- cubic Sc2O3 in Ia-3, C on O's site: DD-RSH-CAM (remark: this charge state isn't settled) closest carbon–scandium distance, charge state -1 2.12 Å, C dopant offset from the lattice site at q = -1 0.12 Å, closest carbon–scandium distance, charge state -2 2.05 Å, C dopant offset from the lattice site at q = -2 0.08 Å
- TiN(111), with a full layer of O in the places of the next N, after adsorbing 3.2 Cl per nm², reaction Cl(g) → Cl(surface), 0.93 nm² cell: RPBE//r2SCAN+rVV10 (remark: not checked against measurements; a rebuilt layer, which a real surface needn't reach) mean ΔE_rxn from zero up to this coverage -3.36 eV
- diamond cubic Si in Fd-3m, Cl on Si's site, charge +1, no free-carrier scattering, 1e20 defects/cm³: r2SCAN + T-matrix and Boltzmann transport (remark: this method missed its lab check on dopants that give free carriers; rough, as its electronic state depends on the k-points; rough, as an atom is too loosely held to be harmonic; its structure depends on the supercell's size) lattice thermal conductivity at 300 K with a boundary scattering length of 20 nm 12.7 W/(m K), lattice thermal conductivity at 300 K with a boundary scattering length of 100 nm 22.6 W/(m K), lattice thermal conductivity at 300 K with a boundary scattering length of 1000 nm 31.6 W/(m K)
- tetragonal polymorph of ZrO2 (P42/nmc) with 12.5% of its cation sites taken by Lu and 12.5% by Ta, stress-free, one quasi-random Zr24Lu4Ta4O64 cell: LDA (remark: not checked against measurements) one third of the trace of the optical dielectric tensor 5.51
- α-Al2O3, Hf dopant on an Al site next to H in an interstitial position (Hf(Al)–H(i)), charge 0, atom: O with 3 Al at 1.85 to 1.94 Å and 1 Hf at 2.01 Å, 2.0 Å from the defect: r2SCAN ΔSCF (remark: such values missed their lab check) change in oxygen 1s binding energy from its perfect-crystal value 0.02 eV, initial-state component of the oxygen 1s XPS chemical shift, referenced to the defect-free host 0.22 eV, final-state term of the O 1s CLS (referenced to the defect-free bulk) -0.20 eV
- w-GaN with Mg at 18.8% of the metal sites and charge-balancing vacancies at 6.25% of the N sites, stress-free, one quasi-random Ga39Mg9N45 cell, single domain: LDA (remark: not checked against measurements) e33 0.97 C/m², e31 -0.45 C/m², e15 -0.34 C/m², clamped-film piezoelectric coefficient e31,f -0.73 C/m²
- gas-phase reaction Ru(PhEt)(C4H6) → Ru(PhEt) + butadiene, C4H6: butadiene, PhEt: ethylbenzene: PBE0-D3(BJ) d_min(Ru-C) to the leaving ligand in the reactant 2.119 Å, maximum Ru–C bond distance to the dissociating ligand in the undissociated reactant 2.154 Å, sum of Wiberg-Mayer bond orders to the leaving ligand 2.00, Bader charge of the leaving ligand in the reactant -0.46 e, electronic dissociation energy to unrelaxed fragments 552 kJ/mol
- D023 Al3Zr in I4/mmm, D023 structure: r2SCAN with spin–orbit coupling + Boltzmann transport (remark: the same calculation in r2SCAN missed its lab check) ρ_a(673 K), phonon-limited 21.5 uOhm cm, ρ_c(673 K), phonon-limited 42.4 uOhm cm, orientationally averaged phonon-limited resistivity at 673 K 25.7 uOhm cm
- cation-anion co-doped Hf0.5Zr0.5O2 (Ta on 6.25% of metal sites, N on 3.12% of anion sites) in the antipolar orthorhombic Pbca phase, stress-free, one quasi-random Hf15Zr15Ta2O62N2 cell: LDA (remark: not checked against measurements) shortest axis of the pseudocubic unit cell 4.961 Å, length of the middle pseudocubic axis 5.014 Å, largest pseudocubic lattice parameter 5.185 Å
- isolated Al⁰–Sb⁰ atom pair, lowest electronic state found: scalar-relativistic r2SCAN E(HOMO) at a distance of 1.2 Å -6.98 eV, E(HOMO) at a distance of 1.3 Å -6.78 eV, E(HOMO) at a distance of 1.4 Å -6.56 eV, E(HOMO) at a distance of 1.5 Å -6.33 eV, E(HOMO) at a distance of 1.6 Å -6.11 eV, E(HOMO) at a distance of 1.8 Å -5.70 eV
- a C vacancy near the interface of SiO2 on the polar faces of 4H-SiC, 5.8 Å into the 4H-SiC from interface 2, the C face, (000-1), of 4H-SiC against SiO2, at a site bonded to 4 Si: HSE06 (remark: one site in one model; this method missed its lab check) thermodynamic transition level ε(+1/0) relative to the valence band maximum of amorphous SiO2 4.12 eV, depth of the (+1/0) defect level below the conduction band edge of amorphous SiO2 3.35 eV, Fermi level above the 4H-SiC VBM at which charge states 0 and -2 have equal formation energy 2.70 eV, 0/-2 defect level measured down from the conduction-band bottom of 4H-SiC 0.44 eV, thermodynamic transition level ε(0/-2) relative to the valence band maximum of amorphous SiO2 5.14 eV, depth of the (0/-2) defect level below the conduction band edge of amorphous SiO2 2.34 eV
- low-density a-InGaZnO4 model with ρ = 5.24 g·cm⁻³, Zn atom (bonded to 4 O; 2.49 Å from the defect) at interstitial H (charge -1; as a hydroxyl; nearest metals Zn at 2.5 Å, Ga at 2.7 Å, In at 2.9 Å, Ga at 3.3 Å and Ga at 3.6 Å): r2SCAN (remark: not checked against measurements; a learned potential made the glass; metals trap two of the electrons, and in HSE06 such forms are almost never as stable as charge +1; includes a lasting rearrangement of the glass; without the cell's charged background, about 0.2 eV higher per unit of positive charge; with the core hole its sign may differ) initial-state zinc 1s core-electron binding energy minus its mean value in the film without defects -0.34 eV, initial-state Zn 1s core-level shift (CLS) from the same atom's binding energy in the pristine structure -0.09 eV
- cubic Y2O3 in No. 206, Cl in an interstitial position (Cl(i)): r2SCAN closest chlorine–yttrium distance, charge state 0 2.53 Å
- amorphous In-Zn oxide (In:Zn = 5:1), O atom (bonded to 4 In at 2.19 to 2.27 Å), defect-free, quenched sample 1: r2SCAN (remark: such values missed their lab check; a learned potential made the glass) nuclear quadrupole coupling constant C_Q of ¹⁷O 1.25 MHz, quadrupole asymmetry parameter η 0.57
- oxidative addition reaction RhCl(CO) + Si2H6 → Rh(SiH3)2Cl(CO) in the gas phase: r2SCAN-D4//ωB97X-D3(BJ) (remark: the same calculation in ωB97M-V missed its lab check on transition metals' reaction enthalpies) Δ_rH(298 K) -270.6 kJ/mol
- amorphous In-Ga oxide (In:Ga = 1:2), O atom (of a hydroxyl; neighbours In at 2.14 Å (which has 6 O), In at 2.24 Å (6 O), In at 2.31 Å (5 O); H at 0.971 Å; 0.97 Å from the defect) at interstitial H (charge -1; as a hydroxyl; nearest metals In at 2.4 Å, In at 2.7 Å, In at 2.7 Å, In at 2.8 Å and In at 3.0 Å): LAK ΔSCF on r2SCAN geometries (remark: a learned potential made the glass; it may ionize in a larger cell; metals trap two of the electrons, and in HSE06 such forms are almost never as stable as charge +1; includes a lasting rearrangement of the glass; without the cell's charged background, about 0.2 eV higher per unit of positive charge) core-electron binding energy shift ΔCEBE of O 1s from the O mean in the defect-free film 1.01 eV
- gas-phase reaction Si(nPr)Cl3 + HF → SiFCl3 + C3H8: ωB97M-V//PBE0-D3(BJ) (remark: not checked against measurements; the barrier from the reactants' complex may be much higher) H_TS − ΣH(separated reactants) at 298 K, one step 165.2 kJ/mol, apparent Gibbs free energy barrier of the single step at 298 K and 1 bar, relative to infinitely separated reactants 211 kJ/mol, apparent Gibbs free energy barrier of the single step at 500 K and 1 bar, relative to infinitely separated reactants 242 kJ/mol, apparent Gibbs free energy barrier of the single step at 700 K and 1 bar, relative to infinitely separated reactants 273 kJ/mol
- reaction Zr(CH3)Cp2* → Zr(CH3)(Cp)* + (Cp)* on Si-terminated ZrSi2(021) (axes c < a < b): optB88-vdW//rev-vdW-DF2 (remark: the same calculation in rev-vdW-DF2 missed its lab check; DFT didn't follow the whole path; further bonds break past the saddle) activation energy from the adsorbed reactant 0.80 eV
- the gas-phase ligand exchange NbI5 + Si2H6 → NbHI4 + SiH3SiH2I: ωB97X-D3(BJ) bond length r(Nb–I) (reactant 1, reacting bond) 2.60 Å, Nb-I Mayer BO (reacting bond, reactant 1) 1.27, q(Nb) (Hirshfeld, reactant 1) 0.46 e, separation between the Si and H atoms of the second reactant's reacting bond 1.49 Å, MBO(Si–H) for the reacting bond in the second reactant 0.95, reaction-site Si charge in the second reactant from Hirshfeld population analysis 0.2 e
- CO/c-TaN(100), clean surface, distorted, coverage 0.65 per nm², intact: rev-vdW-DF2 (remark: the same calculation in r2SCAN+rVV10 missed its lab check; the thin slab distorts; the surface is metastable, as it has a lower form; at best metastable, as a reacted form is lower in r2SCAN+rVV10; a bond of the surface opens) E_ad (negative values indicate attraction to the surface) -2.60 eV
- fcc Ir Σ7 (321)[-111] symmetrical tilt boundary containing Ti, one solute atom per 0.83 nm²: r2SCAN (remark: not checked against measurements) solute energy at the most stable free-surface site on either side of the fracture, relative to substitutional solution in bulk Ir (negative = segregates) -0.37 eV
- In-Zn-O in the amorphous phase (In:Zn at. ratio 1:1), O atom (neighbours Zn at 1.91 Å (which has 4 O), Zn at 2.00 Å (4 O), In at 2.11 Å (6 O); 2.09 Å from the defect) at an O vacancy holding one H (charge +1; as H on metal; the missing O was bonded to 1 In and 3 Zn; nearest metals Zn at 1.7 Å, In at 2.2 Å, Zn at 2.4 Å, Zn at 2.5 Å and In at 3.3 Å): HSE06 on r2SCAN geometries (remark: such values missed their lab check; a learned potential made the glass) nuclear quadrupole coupling constant C_Q of ¹⁷O 3.92 MHz, quadrupole asymmetry parameter η 0.67
- C2H5 on the Si-terminated C49-TiSi2(021) surface (a < c < b): rev-vdW-DF2 minimum adsorbate–surface C–Si distance 1.92 Å, minimum adsorbate–surface H–Ti distance 2.13 Å, maximum C–H bond distance in the adsorbate 1.13 Å, d_C–C of the adsorbed species 1.53 Å
- O vacancy with added NH near the interface of amorphous Al2O3 on amorphous InGaZnO4, 1.5 Å into the amorphous InGaZnO4 from interface 1: HSE06 (remark: one site in one model; a nearby site is lower; a lower state of another sort isn't counted; a lower structure may be missing; the passivant doesn't stay bonded at the defect; includes a wider rearrangement of the stack; not checked against measurements) NH binding energy E_b (free-radical reference, E_F at the a-InGaZnO4 VBM, positive = bound) 5.67 eV